Computed values

LAK on r2SCAN geometries gives an O atom (neighbours Ga at 1.79 Å (which has 4 O), Ga at 1.82 Å (3 O), Zn at 1.96 Å (4 O); 2.84 Å from the defect) at an O vacancy (charge +1; the missing O was bonded to 1 Ga and 2 Zn; nearest metals Ga at 1.9 Å, Zn at 2.3 Å, Zn at 2.3 Å, Zn at 3.1 Å and In at 3.7 Å) in InGaZnO$_{4}$ in a low-density amorphous state at 5.24 g/cm³ (remark: not checked against measurements; a learned potential made the glass; this form is never the stable one in HSE06) an A$_{iso}$(¹⁷O) of -69.4 MHz, a smallest-magnitude ¹⁷O A-tensor principal component of -58.9 MHz, a ¹⁷O HFC tensor principal value of intermediate magnitude of -59.0 MHz and a ¹⁷O hyperfine principal value (largest in magnitude) of -90.4 MHz.